Calculated properties

rev-vdW-DF2 gives Al(C2H5)_ads + H_ads → Al_ads + C2H6_ads on aluminum-terminated RuAl(100) a Al-C distance in the transition state (breaking bond) of 2.38 Å, a C-H distance in the transition state (forming bond) of 1.51 Å, a magnitude of the transition state's imaginary frequency (rigid slab) of 1362 cm-1, a net Bader charge on the adsorbate in the transition state of -0.61 e and a zero-point correction to the forward barrier of -0.01 eV.
rev-vdW-DF2 gives the reaction AlH(CH3)2* → AlH(CH3)* + CH3* on Al-terminated θ-CuAl2(001) precovered with 15.7 Al per nm² (cell cross-section 1.46 nm^2) a Al-C distance in the transition state (breaking bond) of 2.55 Å, a magnitude of the transition state's imaginary frequency (rigid slab) of 131 cm-1, a net Bader charge on the adsorbate in the transition state of -1.14 e and a zero-point correction to the forward barrier of -0.02 eV.
rev-vdW-DF2 gives Al(CH3)2Cl* → Al(CH3)Cl* + CH3* on the Al/Ni-terminated NiAl(110) surface with 12.8 preadsorbed Al atoms/nm² (cell cross-section 0.94 nm^2) a Al-C distance in the transition state (breaking bond) of 2.71 Å, a magnitude of the transition state's imaginary frequency (rigid slab) of 93 cm-1, a net Bader charge on the adsorbate in the transition state of -1.11 e and a zero-point correction to the forward barrier of -0.01 eV.
rev-vdW-DF2 predicts that the reaction Al(CH3CH(CH2)CH3)3Cl* + Ti(N(CH3)2)2Cl* → Ti(CH3CH(CH2)CH3)(N(CH3)2)2Cl* + Al(CH3CH(CH2)CH3)2Cl* on Al-terminated γ-TiAl(110) has a Al-C distance in the transition state (breaking bond) of 2.38 Å, a C-Ti distance in the transition state (forming bond) of 2.46 Å, a magnitude of the transition state's imaginary frequency (rigid slab) of 216 cm-1, a net Bader charge on the adsorbate in the transition state of -1.32 e and a zero-point correction to the forward barrier of 0.02 eV.
rev-vdW-DF2 predicts that the reaction Al(CH3)Br2* → AlBr2* + CH3* on Al-terminated Al3Ti(110) has a Al-C distance in the transition state (breaking bond) of 2.66 Å, a magnitude of the transition state's imaginary frequency (rigid slab) of 75 cm-1, a net Bader charge on the adsorbate in the transition state of -1.35 e and a zero-point correction to the forward barrier of -0.01 eV.
rev-vdW-DF2 gives the reaction AlH(CH3)2I* → AlH(CH3)I* + CH3* on Al-terminated Al3Ta(110) a Al-C distance in the transition state (breaking bond) of 2.62 Å, a magnitude of the transition state's imaginary frequency (rigid slab) of 113 cm-1, a net Bader charge on the adsorbate in the transition state of -1.53 e and a zero-point correction to the forward barrier of 0.00 eV.
rev-vdW-DF2 predicts that the reaction Al(Me-amd)(CH3)* → Al(Me-amd)* + CH3* on Al/Co-terminated CoAl(110) (Me-amd: N,N'-dimethylacetamidinate) has a Al-C distance in the transition state (breaking bond) of 2.36 Å, a magnitude of the transition state's imaginary frequency (rigid slab) of 24 cm-1, a net Bader charge on the adsorbate in the transition state of 0.65 e and a zero-point correction to the forward barrier of -0.02 eV.
rev-vdW-DF2 gives the dissociation step *Al(CH2CHCH2)Cl2 → *AlCl2 + *CH2CHCH2 on the (110) facet of RhAl terminated by both Al and Rh a Al-C distance in the transition state (breaking bond) of 2.90 Å, a magnitude of the transition state's imaginary frequency (rigid slab) of 110 cm-1, a net Bader charge on the adsorbate in the transition state of -0.19 e and a zero-point correction to the forward barrier of -0.02 eV.
rev-vdW-DF2 predicts that Al(C2H5)* → Al* + C2H5* on the Al/Sc-terminated Al3Sc(111) surface has a Al-C distance in the transition state (breaking bond) of 2.93 Å, a magnitude of the transition state's imaginary frequency (rigid slab) of 74 cm-1, a net Bader charge on the adsorbate in the transition state of -0.35 e and a zero-point correction to the forward barrier of -0.09 eV.